Computed values

[HSE06 hybrid DFT] sapphire (Al2O3), substitutional Ta impurity at the Al site (TaAl), charge 0, spin 1, about C3 symmetry, nucleus: Ta with 6 O at 2.04 to 2.12 Å, part of the defect and with the most spin (remark: transition-metal guests' couplings missed their lab check; much of the isotropic part may be the PAW potential's error; the PAW potential made test molecules' isotropic parts too large; the orbital term is left out, and may be large; the isotropic part lacks core polarization; in a test radical the isotropic part was over 25% off the all-electron value): ¹⁸¹Ta isotropic hyperfine constant a = -485 MHz
[DD-PBE0 on HSE06 geometries] HfZrO4 (Pc, monoclinic), pair made of a substitutional Mg impurity at the Hf site and a substitutional Ta impurity at the Hf site (MgHf–TaHf), polar orthorhombic phase, Hf and Zr in alternate (001) planes, charge 0, spin 1/2, about C1 symmetry, nucleus: Ta with 7 O at 1.87 to 2.26 Å, part of the defect, 3.76 Å from the atom with the most spin (remark: transition-metal guests' couplings missed their lab check; the PAW potential made test molecules' isotropic parts too large; the isotropic part lacks core polarization): ¹⁸¹Ta isotropic hyperfine constant a = -3.12 MHz
[DD-PBE0 on HSE06 geometries] monoclinic HfO2, pair made of a substitutional La impurity at the Hf site and a substitutional Ta impurity at the Hf site (LaHf–TaHf), charge -1, spin 1/2, about C1 symmetry, nucleus: Ta with 7 O at 1.98 to 2.25 Å, part of the defect and with the most spin (remark: transition-metal guests' couplings missed their lab check; much of the isotropic part may be the PAW potential's error; the PAW potential made test molecules' isotropic parts too large; the orbital term is left out, and may be large; the isotropic part lacks core polarization): ¹⁸¹Ta isotropic hyperfine constant a = -532 MHz